Computed values

Gd<sub>3</sub>BiMo<sub>6</sub>O<sub>24</sub> (No. 1) by r2SCAN meta-GGA (remark: the magnetic order is undecided) => magnetic moment 0.62 μB per atom
Sr<sub>3</sub>Hg<sub>3</sub>Bi<sub>4</sub> (No. 220) by r²SCAN+rVV10 => magnetic moment 0.00 μB per atom
In<sub>6</sub>Se<sub>3</sub>S<sub>2</sub> (No. 166) by r²SCAN+rVV10 => magnetic moment 0.00 μB per atom
SnSe<sub>3</sub> (No. 11) by r²SCAN+rVV10 => magnetic moment 0.00 μB per atom
NaCuHfSe<sub>3</sub> (No. 62) by r2SCAN meta-GGA => magnetic moment 0.00 μB per atom
ScIn<sub>2</sub>Se<sub>4</sub> (No. 166) by optB86b-vdW => magnetic moment 0.00 μB per atom
cristobalite-type BAsO<sub>4</sub> by HSE06 hybrid DFT => magnetic moment 0.00 μB per atom
Cd<sub>2</sub>TeBr<sub>3</sub> (No. 14) by r²SCAN+D4 => magnetic moment 0.00 μB per atom
Zr48Si15As (P1) by r2SCAN meta-GGA => magnetic moment 0.00 μB per atom
Mg2NbN3 (Cc) by HSE06 hybrid DFT => magnetic moment 0.00 μB per atom
BiMg3V16O36 (P1) by r²SCAN+U (remark: the magnetic order is undecided) => magnetic moment 0.23 μB per atom
Na2SnSe3 (P21/c) by GGA-PBEsol => magnetic moment 0.00 μB per atom
Dy<sub>3</sub>P<sub>2</sub> (No. 164) by rev-vdW-DF2 (remark: 4f moments left out) => magnetic moment 0.00 μB per atom
LiCu<sub>11</sub>(PO<sub>4</sub>)<sub>4</sub> (No. 8) by r²SCANh => magnetic moment 0.00 μB per atom
LuY<sub>3</sub>In<sub>4</sub>(AsO<sub>4</sub>)<sub>8</sub> (No. 121) by B3LYP => magnetic moment 0.00 μB per atom
Sr12HgCo5Si12O42 (P1) by r²SCAN+U (remark: the magnetic order is undecided) => magnetic moment 0.04 μB per atom
MgSnAsP (No. 9) by r2SCAN meta-GGA => magnetic moment 0.00 μB per atom
Tl<sub>2</sub>S (No. 157) by r²SCAN+rVV10 => magnetic moment 0.00 μB per atom
Sr4PdBi8 (Pmm2) by r²SCAN+rVV10 => magnetic moment 0.00 μB per atom
SrGa<sub>2</sub>B<sub>2</sub>O<sub>7</sub> (No. 63) by r²SCAN+rVV10 => magnetic moment 0.00 μB per atom
SrIn<sub>4</sub> (No. 139) by r²SCAN+rVV10 => magnetic moment 0.00 μB per atom
Tm<sub>5</sub>Rh<sub>2</sub>In<sub>4</sub> (No. 55) by r2SCAN meta-GGA (remark: 4f moments left out) => magnetic moment 0.00 μB per atom
Sr<sub>2</sub>Mg(BO<sub>3</sub>)<sub>2</sub> (No. 12) by r²SCAN+rVV10 => magnetic moment 0.00 μB per atom
Co8Ir (I4/mmm) by r2SCAN meta-GGA => magnetic moment 1.78 μB per atom
Li2HfSe2S (Immm) by r²SCAN+rVV10 => magnetic moment 0.00 μB per atom
Fe<sub>31</sub>P (No. 225) by r2SCAN meta-GGA => magnetic moment 2.51 μB per atom
CaC<sub>12</sub> (No. 191) by r²SCAN+rVV10 => magnetic moment 0.00 μB per atom
Y<sub>15</sub>Ag<sub>16</sub>RhSe<sub>32</sub> (No. 1) by HSE06 hybrid DFT => magnetic moment 0.00 μB per atom
Bi<sub>2</sub>InO<sub>6</sub> (No. 150) by r²SCAN+rVV10 => magnetic moment 0.00 μB per atom
Na3ZrNbSi3O12 (Cc) by r²SCAN+rVV10 => magnetic moment 0.00 μB per atom
BaRhAs (P213) by r2SCAN meta-GGA => magnetic moment 0.00 μB per atom
CrB-type NbB by r²SCAN+rVV10 => magnetic moment 0.00 μB per atom